DFT results

- BaIn₂Te₄ (Cccm): r²SCAN+rVV10 (remark: without LO-TO splitting) highest phonon wavenumber at q = 0 (without LO–TO splitting) 196 cm-1